Simulation summary

compound; symmetry; method; maximum local spin moment [Bohr magnetons]
hexagonal VMoSe4 (vanadium molybdenum selenide); P-6m2, no. 187; DFT (LDA); 0.886